{"compound": "Ag3ZrBr7", "space_group": "Cm", "method": "HSE06 hybrid DFT", "calculated band gap [eV]": 2.96}
{"compound": "FeAcO3", "space_group": "#221", "method": "HSE06 hybrid DFT", "calculated band gap [eV]": 3.69}
{"compound": "FeEr2C4", "space_group": "#72", "method": "r2SCAN meta-GGA", "remark": "4f levels left out", "calculated band gap [eV]": 0.00}
{"compound": "Sn4Te5", "space_group": "P-3m1", "method": "HSE06 hybrid DFT", "calculated band gap [eV]": 0.00}
{"compound": "NbTaNa2Se4", "space_group": "#187", "method": "HSE06 hybrid DFT", "calculated band gap [eV]": 0.91}
{"compound": "VTiPb2O6", "space_group": "#107", "method": "HSE06 hybrid DFT", "calculated band gap [eV]": 3.34}
{"compound": "C12H16Br2CuN2O3", "space_group": "#2", "method": "HSE06 hybrid DFT", "calculated band gap [eV]": 3.50}
{"compound": "KFr3Se2", "space_group": "#115", "method": "HSE06 hybrid DFT", "calculated band gap [eV]": 2.07}
{"compound": "InCdTl2Cl5", "space_group": "#71", "method": "HSE06 hybrid DFT", "calculated band gap [eV]": 3.92}
{"compound": "PrTe2Se", "space_group": "#63", "method": "HSE06 hybrid DFT", "remark": "4f levels left out", "calculated band gap [eV]": 0.00}
{"compound": "NiMgF6", "space_group": "#148", "method": "HSE06 hybrid DFT", "calculated band gap [eV]": 4.17}
{"compound": "FeSr2O3I", "space_group": "#129", "method": "HSE06 hybrid DFT", "calculated band gap [eV]": 3.34}
{"compound": "KIn(SeO3)2", "space_group": "Pnma", "method": "HSE06 hybrid DFT", "calculated band gap [eV]": 4.80}
{"compound": "C7H4N2O2S2", "space_group": "#14", "method": "HSE06 hybrid DFT", "calculated band gap [eV]": 2.94}
{"compound": "Np2YTl3Se6", "space_group": "#12", "method": "HSE06 hybrid DFT", "calculated band gap [eV]": 1.74}
{"compound": "PtLi2Cl4", "space_group": "#123", "method": "HSE06 hybrid DFT", "calculated band gap [eV]": 2.37}